Calculations on a vacuum-separated HfO₂ (010) slab containing 6 cation planes and constructed from the antipolar orthorhombic structure (space group Pbca) (indexed on a 10.0 × 5.2 × 5.0 Å cell, with 2 × (O replaced by 2 F) on each face per 50 Å² cell) with r2SCAN+rVV10 (remark: not checked against measurements) yield a Δd_1,2/d_bulk (cation layers counted from the surface, average of both surfaces) of -1.1 %, a Δd_2,3/d_bulk (cation layers counted from the surface, average of both surfaces) of 0.3 % and a Δd_3,4/d_bulk (cation layers counted from the surface, average of both surfaces) of -0.2 %.
With DFT-PBEsol, we obtain for the band of the torsion of OH bonded to Si (one mode per cell) at the reacting site after the step O-H* + SiMe3(OMe) → O-SiMe2(OMe)* + CH4 on OH-terminated α-cristobalite SiO₂(101) with 4.9 single Si-OH groups per nm² (1.6 nm² cell) (remark: such values missed their lab check in r2SCAN+rVV10; the product may have lower forms; less sure, as it couples to atoms that were held) a ν̃_harm of 634 cm⁻¹.